First-principles data

crystal; space group; system; functional; result
CoNi3Fe2; P2/m; -; optB88-vdW; "D(E) averaged from about 0.2 eV below to about 0.2 eV above EF 0.780 states/eV per atom; near-EF spin polarization -53.12 %; largest on-site spin moment 2.534 Bohr magnetons"
BaSrTa2O6; P4/mmm; +1.2% shear strain between [001] and [110]; vdW-DF2; calculated E_gap 0.00 eV